## Fe8Ba6S15 (I4/m, no. 87), (100) surface, S-terminated, with a half layer of Ba, 2 S and 2 Fe beneath, from the bulk band edges
HSE results
E_vac − E_CBM: 3.25 eV

## BiCr3(BO3)4 (R32), (11-23) surface, ending in 2 O over half a plane of O, B (out of BO) and 2 Cr, from the bulk band edges
r2SCAN+U results
E_vac − E_CBM: 3.15 eV

## PbSnTe2 (R3m), (01-18) surface, ending in Sn over Te, from the bulk band edges
HSE results
E_vac − E_CBM: 3.79 eV

## MgBeO2 (Pna21), (010) surface, ending in O over MgBe, from the bulk band edges
HSE results
E_vac − E_CBM: 0.54 eV

## BaBPO5 (P3121), (11-20) surface, ending in 2 O over 2 O, Ba2P2, 2 O, B, O, 2 O and 2 O, from the bulk band edges
r²SCAN results
E_vac − E_CBM: 0.75 eV

## lanthanum oxysulfate (C2/c, no. 15), (001) surface, La-terminated, with O beneath, from the bulk band edges
r²SCAN results
E_vac − E_CBM: -0.03 eV

## 6H-perovskite CoBa3Sb2O9, (10-10) surface, terminated by a half layer of Ba2Co2, with O beneath, from the bulk band edges
r2SCAN+U results
E_vac − E_CBM: 1.58 eV

## ordered CdTe0.75S0.25 (Pmm2, no. 25), (100) surface, Cd2TeS-terminated, with Cd2Te2 beneath, from the bulk band edges
r2SCAN+rVV10 results
E_vac − E_CBM: 4.51 eV

## CoAgF5 (C2/c, no. 15), (110) surface, terminated by a half layer of F, with F and F beneath, from the bulk band edges
r2SCAN+U results
E_vac − E_CBM: 8.39 eV

## ordered Sn0.25Ge0.75Te (Pmn2_1, no. 31), (100) surface, SnGeTe2-terminated, with Ge2Te2 beneath, from the bulk band edges
r2SCAN+rVV10 results
E_vac − E_CBM: 3.71 eV

## ordered CuInSe1.5S0.5 (C2, no. 5), (20-1) surface, Se-terminated, with In beneath, from the bulk band edges
HSE results
E_vac − E_CBM: 4.75 eV

## Ag2GeTe3 (Cc, no. 9), (11-1) surface, terminated by a half layer of Ag, with Te beneath, from the bulk band edges
HSE results
E_vac − E_CBM: 4.58 eV